First-principles data

Task: estimate the RPBE//rev-vdW-DF2 result for atomic Cl adsorbed on Ni/Si-terminated NiSi(111) precovered with 1.7 CH2CHCH2 per nm² (1.16 nm² cell) (remark: the same calculation in rev-vdW-DF2 missed its lab check on clean surfaces).
Answer: ΔE_ads (negative for stable adsorption) -3.50 eV and weakening of adsorption relative to the clean surface (positive if weaker) -0.05 eV

Q: What does r2SCAN meta-GGA give for sulfur-site phosphorus neighboring sulfur-site nitrogen in 2H-molybdenum disulphide (2H polytype, at the measured lattice, charge 0, C3v symmetry, local vibrational mode: the 2nd highest of 2) (remark: the structure may be metastable in r2SCAN)?
A: The KE(defect N)/KE(mode) is 0.70, the KE(defect P)/KE(mode) is 0.08, the kinetic energy fraction of the mode localised on the largest contributor of the 3 Mo neighbours at 2.00 Å from the defect N is 0.05, the fraction of the mode's kinetic energy on a Mo atom 2.00 Å from the defect's N atom (2nd largest fraction among 3 such atoms) is 0.05, the mode KE fraction on one Mo at 2.00 Å from defect N (3rd highest of 3 values) is 0.05 and the angle of the mode eigenvector to the crystallographic c axis at the defect's nitrogen atom is 1 deg.